Computed values

We ran r2SCAN on SnZn3Y2 [Fmmm] and found that its magnetic moment is 0.0 μB/atom.
We ran r2SCAN+rVV10 on UNiKSe3 [Cmcm] and found that its magnetic moment is 0.2 μB/atom.
When RuNiKCl6 [P312] is calculated with r2SCAN+U+rVV10, the magnetic moment is 0.0 μB/atom.
When ULi2GeSe4 [P2/m] is calculated with r2SCAN, the magnetic moment is 0.0 μB/atom.
When CoYLa2 [Pnma] is calculated with r2SCAN, the magnetic moment is 0.0 μB/atom.
We ran r2SCAN on SnGaTi6 [Amm2] and found that its magnetic moment is 0.0 μB/atom.
When USbS [P4/nmm] is calculated with r2SCAN, the magnetic moment is 0.9 μB/atom.
When TiMnLaSrO6 [Pc] is calculated with r2SCAN+U, the magnetic moment is 0.0 μB/atom.
When Co12Nb2P7 [P-6] is calculated with r2SCAN, the magnetic moment is 0.5 μB/atom.
When PbIrGd2 [P4/mmm] is calculated with r2SCAN, the magnetic moment is 0.0 μB/atom.
When CuRaNaF6 [P312] is calculated with r2SCAN, the magnetic moment is 0.0 μB/atom.
When MnAg2GeTe4 [I-42m] is calculated with r2SCAN+rVV10, the magnetic moment is 0.0 μB/atom.
We ran r2SCAN+U on NiLi4SeO6 [C2] and found that its magnetic moment is 0.2 μB/atom.
We ran r2SCAN on AgPd6Fe2 [C2/m] and found that its magnetic moment is 0.9 μB/atom.
We ran r2SCAN+U on CsFe(SO4)2 [P-3] and found that its magnetic moment is 0.0 μB/atom.
We ran r2SCAN+U on Rb3Mn2PaO8 [C2] and found that its magnetic moment is 0.4 μB/atom.